formula, system, theory, remark, result
M-phase (P21/c) HfO₂ (111) film with 5 layers of metal ions and vacuum on both sides, "added O coverage of 4 per 49 Å² on each face, bound as peroxide", r²SCAN+rVV10, not checked against measurements; the k-mesh can miss a band edge, "EA (bulk band edge, mean of both faces) 3.91 eV"
"slab model of the orthorhombic Pca21 ZrO₂ (101) surface (free-standing, 4 cation layers)", "polar c axis, bare surfaces", r²SCAN+rVV10, not checked against measurements; the k-mesh can miss a band edge, "depth of the bulk conduction band minimum below the vacuum level of the positive polar face 1.46 eV; electron affinity χ of the negatively poled surface, referenced to the bulk conduction band minimum 2.43 eV"
"slab model of the orthorhombic Pca21 Hf₀.₅Zr₀.₅O₂ (001) surface (free-standing, 4 cation layers)", "polarized along c, alternating planes of hafnium and zirconium, F⁻ attached to the positive face and fluorine substituted for oxygen on the negative face, 1 of each per 26 Å²", HSE06 on r²SCAN+rVV10 geometries, not checked against measurements; the k-mesh can miss a band edge, "depth of the bulk conduction band minimum below the vacuum level of the positive polar face 1.93 eV; electron affinity χ of the negatively poled surface, referenced to the bulk conduction band minimum 2.95 eV"